Computed values

Ga₅NiSr₂Si [P6₃/mmc, no. 194] by r2SCAN → density ρ 5.26 g/cm^3, energy relative to competing phases 202 meV per atom, cohesive energy 3.35 eV/atom, density of states at the Fermi energy 0.36 per eV per atom
Au₃Mn₂Sb₃ [P6₃cm, no. 185] by r²SCAN+rVV10 → density ρ 9.74 g/cm^3, energy relative to competing phases 121 meV per atom, cohesive energy 3.42 eV/atom, density of states at the Fermi energy 0.34 per eV per atom
Al₄LaSi₃ [P-6m2, no. 187] by r2SCAN → density ρ 3.57 g/cm^3, energy relative to competing phases 193 meV per atom, cohesive energy 4.13 eV/atom, density of states at the Fermi energy 0.30 per eV per atom
MoSeF7 [P21] by r²SCAN+U+rVV10 → density ρ 3.81 g/cm^3, energy relative to competing phases 26 meV per atom
Pd₄Ni₃Mg [P4/mmm, no. 123] by r2SCAN → density ρ 9.66 g/cm^3, cohesive energy 4.21 eV/atom, density of states at the Fermi energy 0.893 per eV per atom
SnPbRb₂ [C2/c, no. 15] by r²SCAN+rVV10 → density ρ 4.75 g/cm^3, energy relative to competing phases 19 meV per atom, cohesive energy 2.41 eV/atom
Zn₂Ni₂CoP₂S₂ [R-3m, no. 166] by r²SCAN+rVV10 → density ρ 5.21 g/cm^3, energy relative to competing phases 83 meV per atom, cohesive energy 4.14 eV/atom, density of states at the Fermi energy 0.26 per eV per atom
Ga₂NiCuS₄ [Pc, no. 7] by r²SCAN+rVV10 → density ρ 4.38 g/cm^3, energy relative to competing phases 134 meV per atom, cohesive energy 3.99 eV/atom, density of states at the Fermi energy 0.03 per eV per atom
CuHfTaTe5 [C2/m], no spin by r²SCAN+rVV10 → density ρ 7.73 g/cm^3, cohesive energy 4.50 eV/atom, density of states at the Fermi energy 0.145 per eV per atom
TcMoO₅ [C2/c, no. 15] by r2SCAN → density ρ 4.42 g/cm^3, energy relative to competing phases 74 meV per atom, cohesive energy 5.55 eV/atom
Au₂MnZr [P4/nmm, no. 129] by r2SCAN → density ρ 12.42 g/cm^3, energy relative to competing phases 42 meV per atom, cohesive energy 4.43 eV/atom, density of states at the Fermi energy 0.40 per eV per atom
ZrSiSe₄ [Cmcm, no. 63] by r²SCAN+rVV10 → density ρ 4.82 g/cm^3, energy relative to competing phases 177 meV per atom, cohesive energy 4.46 eV/atom, density of states at the Fermi energy 0.17 per eV per atom